Simulation summary

| Formula | System | Functional | Remark | Areal density of Zr(film)–Hf(electrode) contacts [per nm²] | d_min(Zr_film–Hf_electrode) [Å] | Mean contact distance d(Zr_film–Hf_electrode) [Å] |
|---|---|---|---|---|---|---|
| shorted metal-ferroelectric-metal structure of Pca2_1 Hf0.5Zr0.5O2(001) with N-terminated HfN(111) as top and bottom electrodes | 8 cation planes thick, ordered alloy, rock-salt HfN strained to fit the film, abrupt single-domain model, polarization counted from cubic fluorite, at the interface that the polarization points away from | r²SCAN+rVV10 | not checked against measurements; the electrode is strained by up to 5.3%; an electrode reconstructed | 6.3 | 3.26 | 3.87 |